DFT results

| crystal | symmetry | method | result |
|---|---|---|---|
| Ge6 Mg1 Rh4 | I-42m | r²SCAN | electrons per atom (filled shells, Rh 4d) 8.4; band centre from the Fermi level (filled shells, Rh 4d) -3.56 eV; electrons per atom (filled shells, Ge 4s) 1.5; band centre from the Fermi level (filled shells, Ge 4s) -9.15 eV; electrons per atom (filled shells, Ge 4p) 2.6; band centre from the Fermi level (filled shells, Ge 4p) -3.88 eV |
| Au2 La2 Pt1 | C2/m | r²SCAN | electrons per atom (filled shells, La 5d) 2.1; band centre from the Fermi level (filled shells, La 5d) -2.71 eV; electrons per atom (filled shells, La 4f) 0.2; band centre from the Fermi level (filled shells, La 4f) -2.57 eV; electrons per atom (filled shells, Pt 5d) 9.0; band centre from the Fermi level (filled shells, Pt 5d) -3.27 eV |
| C6H16CdN2O11 | C2/c | r²SCAN+rVV10 | electrons per atom (filled shells, N 2p) 3.6; band centre from the valence band top (filled shells, N 2p) -4.89 eV; electrons per atom (filled shells, H 1s) 0.4; band centre from the valence band top (filled shells, H 1s) -6.26 eV; electrons per atom (filled shells, Cd 4d) 10; band centre from the valence band top (filled shells, Cd 4d) -5.73 eV |
| Ca2Ir4PtB4 | Fmmm | r²SCAN | electrons per atom (filled shells, Ir 5d) 8.0; band centre from the Fermi level (filled shells, Ir 5d) -3.86 eV; electrons per atom (filled shells, Pt 5d) 8.8; band centre from the Fermi level (filled shells, Pt 5d) -4.60 eV; electrons per atom (filled shells, B 2p) 2.6; band centre from the Fermi level (filled shells, B 2p) -4.77 eV |
| FeNi2AuN | P4/mmm | r²SCAN | electrons per atom (filled shells, Fe 3d) 6.5; band centre from the Fermi level (filled shells, Fe 3d) -3.45 eV; electrons per atom (filled shells, Ni 3d) 8.8; band centre from the Fermi level (filled shells, Ni 3d) -1.67 eV; electrons per atom (filled shells, Au 5d) 9.7; band centre from the Fermi level (filled shells, Au 5d) -4.90 eV |
| Cu1 Pt9 Sn2 | P4/mmm | r²SCAN | electrons per atom (filled shells, Pt 5d) 9.0; band centre from the Fermi level (filled shells, Pt 5d) -3.34 eV; electrons per atom (filled shells, Cu 3d) 9.7; band centre from the Fermi level (filled shells, Cu 3d) -1.97 eV; electrons per atom (filled shells, Sn 5s) 1.4; band centre from the Fermi level (filled shells, Sn 5s) -8.11 eV |
| Sc2NiZn3 | R-3m | r²SCAN | electrons per atom (filled shells, Sc 3d) 2.1; band centre from the Fermi level (filled shells, Sc 3d) -1.66 eV; electrons per atom (filled shells, Ni 3d) 8.9; band centre from the Fermi level (filled shells, Ni 3d) -1.81 eV; electrons per atom (filled shells, Zn 3d) 9.9; band centre from the Fermi level (filled shells, Zn 3d) -7.36 eV |
| As3 Ni1 Sr2 | Fmmm | r²SCAN | electrons per atom (filled shells, Ni 3d) 9.0; band centre from the Fermi level (filled shells, Ni 3d) -1.66 eV; electrons per atom (filled shells, As 4s) 1.7; band centre from the Fermi level (filled shells, As 4s) -10.96 eV; electrons per atom (filled shells, As 4p) 4.0; band centre from the Fermi level (filled shells, As 4p) -2.99 eV |
| Co6 Pd1 Y12 | Im-3 | r²SCAN | electrons per atom (filled shells, Y 4d) 2.1; band centre from the Fermi level (filled shells, Y 4d) -1.55 eV; electrons per atom (filled shells, Co 3d) 8.0; band centre from the Fermi level (filled shells, Co 3d) -1.79 eV; electrons per atom (filled shells, Pd 4d) 9.4; band centre from the Fermi level (filled shells, Pd 4d) -2.70 eV |
| As1 Cs2 Li1 S4 | Fddd | r²SCAN+rVV10 | electrons per atom (filled shells, Cs 5p) 6.0; band centre from the valence band top (filled shells, Cs 5p) -7.62 eV; electrons per atom (filled shells, As 4s) 1.4; band centre from the valence band top (filled shells, As 4s) -12.67 eV; electrons per atom (filled shells, As 4p) 2.8; electrons per atom (filled shells, S 3p) 4.9 |
| Cu1 Ga6 La1 | P4/mmm | r²SCAN | electrons per atom (filled shells, La 5d) 2.1; band centre from the Fermi level (filled shells, La 5d) -2.90 eV; electrons per atom (filled shells, La 4f) 0.2; band centre from the Fermi level (filled shells, La 4f) -1.51 eV; electrons per atom (filled shells, Cu 3d) 9.7; band centre from the Fermi level (filled shells, Cu 3d) -3.89 eV |
| Co2 Ga1 Ru1 Sc4 | R-3m | r²SCAN | electrons per atom (filled shells, Sc 3d) 1.9; band centre from the Fermi level (filled shells, Sc 3d) -1.79 eV; electrons per atom (filled shells, Co 3d) 7.8; band centre from the Fermi level (filled shells, Co 3d) -1.85 eV; electrons per atom (filled shells, Ru 4d) 7.6; band centre from the Fermi level (filled shells, Ru 4d) -1.98 eV |
| Au1 Ni4 Pu1 | F-43m | r²SCAN | electrons per atom (filled shells, Pu 6d) 3.3; band centre from the Fermi level (filled shells, Pu 6d) -3.25 eV; electrons per atom (filled shells, Pu 5f) 5.2; band centre from the Fermi level (filled shells, Pu 5f) -1.44 eV; electrons per atom (filled shells, Ni 3d) 8.8; band centre from the Fermi level (filled shells, Ni 3d) -1.76 eV |
| C9H11BrN2O3 | P-1 | r²SCAN+rVV10 | electrons per atom (filled shells, N 2p) 3.3; band centre from the valence band top (filled shells, N 2p) -5.60 eV; electrons per atom (filled shells, Br 4p) 5.0; band centre from the valence band top (filled shells, Br 4p) -2.82 eV |
| C13H14F3NO3 | P21 | r²SCAN+rVV10 | electrons per atom (filled shells, C 2p) 2.6; band centre from the valence band top (filled shells, C 2p) -4.75 eV; electrons per atom (filled shells, H 1s) 0.7; band centre from the valence band top (filled shells, H 1s) -5.32 eV; electrons per atom (filled shells, O 2p) 4.6; band centre from the valence band top (filled shells, O 2p) -4.47 eV |
| Al1 Ba3 Fe2 O9 | P-3m1 | r²SCAN+U | electrons per atom (filled shells, Ba 5p) 5.9; band centre from the Fermi level (filled shells, Ba 5p) -9.71 eV; electrons per atom (filled shells, Fe 3d) 5.7; band centre from the Fermi level (filled shells, Fe 3d) -5.51 eV; electrons per atom (filled shells, Al 3p) 0.6; band centre from the Fermi level (filled shells, Al 3p) -3.84 eV |
| Mo2 Ta5 W5 | C2/m | r²SCAN | electrons per atom (filled shells, Ta 5d) 4.0; band centre from the Fermi level (filled shells, Ta 5d) -2.21 eV; electrons per atom (filled shells, W 5d) 4.9; band centre from the Fermi level (filled shells, W 5d) -2.38 eV; electrons per atom (filled shells, Mo 4d) 5.3; band centre from the Fermi level (filled shells, Mo 4d) -2.31 eV |
| Y6Bi3SbSe2 | C2/m | r²SCAN+rVV10 | electrons per atom (filled shells, Y 4d) 2.0; electrons per atom (filled shells, Bi 6s) 1.6; band centre from the Fermi level (filled shells, Bi 6s) -11.40 eV; electrons per atom (filled shells, Bi 6p) 3.9; band centre from the Fermi level (filled shells, Bi 6p) -2.81 eV; electrons per atom (filled shells, Sb 5s) 1.5 |
| Au3 Ti4 V1 | P4/mmm | r²SCAN | electrons per atom (filled shells, Ti 3d) 2.9; band centre from the Fermi level (filled shells, Ti 3d) -1.54 eV; electrons per atom (filled shells, V 3d) 4.0; band centre from the Fermi level (filled shells, V 3d) -1.23 eV; electrons per atom (filled shells, Au 5d) 9.6; band centre from the Fermi level (filled shells, Au 5d) -5.23 eV |
| Ge2 Ni4 Zr3 | P-62m | r²SCAN | electrons per atom (filled shells, Ge 4p) 3.2; band centre from the Fermi level (filled shells, Ge 4p) -3.21 eV |
| Br1 F8 Na2 | C2/m | r²SCAN | electrons per atom (filled shells, Br 4p) 2.1; band centre from the valence band top (filled shells, Br 4p) -7.22 eV; electrons per atom (filled shells, F 2p) 5.4; band centre from the valence band top (filled shells, F 2p) -2.34 eV |
| Er1 F1 Se1 | Pnma | r²SCAN | electrons per atom (filled shells, Er 5d) 1.4; band centre from the valence band top (filled shells, Er 5d) -3.56 eV; electrons per atom (filled shells, Se 4p) 4.7; band centre from the valence band top (filled shells, Se 4p) -1.85 eV; electrons per atom (filled shells, F 2p) 5.6; band centre from the valence band top (filled shells, F 2p) -5.93 eV |
| Cl2 Np1 S2 | C2/m | r²SCAN+rVV10 | electrons per atom (filled shells, Np 6d) 2.2; electrons per atom (filled shells, Np 5f) 3.9; band centre from the valence band top (filled shells, Np 5f) -0.72 eV; electrons per atom (filled shells, S 3p) 4.1; band centre from the valence band top (filled shells, S 3p) -2.81 eV; electrons per atom (filled shells, Cl 3p) 5.3 |
| In1 Ni2 Tb2 | P4/mbm | r²SCAN | electrons per atom (filled shells, In 5p) 2.3; band centre from the Fermi level (filled shells, In 5p) -2.30 eV |
| Hf2 Mn1 Zr1 | P4/mmm | r²SCAN | electrons per atom (filled shells, Hf 5d) 3.1; band centre from the Fermi level (filled shells, Hf 5d) -1.61 eV; electrons per atom (filled shells, Zr 4d) 3.1; band centre from the Fermi level (filled shells, Zr 4d) -1.40 eV; electrons per atom (filled shells, Mn 3d) 5.6; band centre from the Fermi level (filled shells, Mn 3d) -2.65 eV |
| Pd1 Sn1 Sr1 Zn2 | Imm2 | r²SCAN | electrons per atom (filled shells, Sn 5p) 3.7; band centre from the Fermi level (filled shells, Sn 5p) -2.53 eV |
| Au2 Ba3 Ga6 La1 | P6/mmm | r²SCAN | electrons per atom (filled shells, Ba 5p) 6.0; band centre from the Fermi level (filled shells, Ba 5p) -13.62 eV; electrons per atom (filled shells, La 5d) 1.9; band centre from the Fermi level (filled shells, La 5d) -1.60 eV; electrons per atom (filled shells, La 4f) 0.1; band centre from the Fermi level (filled shells, La 4f) -1.28 eV |
| CaPd3Al | Cm | r²SCAN | electrons per atom (filled shells, Pd 4d) 9.5; band centre from the Fermi level (filled shells, Pd 4d) -3.00 eV; electrons per atom (filled shells, Al 3p) 2.2; band centre from the Fermi level (filled shells, Al 3p) -3.22 eV |
| Bi1 Se3 Sn2 Y6 | C2/m | r²SCAN+rVV10 | electrons per atom (filled shells, Y 4d) 2.0; band centre from the Fermi level (filled shells, Y 4d) -2.94 eV; electrons per atom (filled shells, Sn 5s) 1.3; band centre from the Fermi level (filled shells, Sn 5s) -7.38 eV; electrons per atom (filled shells, Sn 5p) 3.2; band centre from the Fermi level (filled shells, Sn 5p) -1.73 eV |
| TlVO2F2 | P21/m | r²SCAN | electrons per atom (filled shells, Tl 6s) 1.8; band centre from the valence band top (filled shells, Tl 6s) -1.99 eV; electrons per atom (filled shells, Tl 6p) 0.4; band centre from the valence band top (filled shells, Tl 6p) -3.28 eV; electrons per atom (filled shells, V 3d) 2.8; band centre from the valence band top (filled shells, V 3d) -3.68 eV |
| La3 Mo1 O7 | Cmcm | r²SCAN+U | electrons per atom (filled shells, La 5d) 1.1; band centre from the valence band top (filled shells, La 5d) -3.51 eV; electrons per atom (filled shells, La 4f) 0.2; band centre from the valence band top (filled shells, La 4f) -2.47 eV; electrons per atom (filled shells, Mo 4d) 3.4; band centre from the valence band top (filled shells, Mo 4d) -4.56 eV |
| Pd1 Sn1 Zr1 | Pnma | r²SCAN | electrons per atom (filled shells, Sn 5p) 3.0; band centre from the Fermi level (filled shells, Sn 5p) -3.01 eV |